We ran rev-vdW-DF2 on an ordered monolayer of the alkyne C8H6 (R-C≡CH → RCC* + ½ H2, R = phenyl) on bare Cu(111) (4.55 molecules per nm², 2 per cell) (remark: not checked against measurements) and found that its monolayer formation energy per molecule from the uncoated substrate and the vapor (negative values favorable) is -1.05 eV, its area-normalised energy of reaction between the uncoated substrate and the vapour (negative when exothermic) is -4.8 eV/nm² and its work function Φ of the uncoated substrate is 5.07 eV.
When an ordered monolayer of the sulfonic acid C12H26O3S (R-SO3H → RSO3* + ½ H2, R = dodecyl) on bare Mo(110) (4.77 molecules per nm², 1 per cell) is calculated with optB88-vdW on rev-vdW-DF2 geometries (remark: not checked against measurements), the monolayer formation energy per molecule from the uncoated substrate and the vapor (negative values favorable) is -3.99 eV.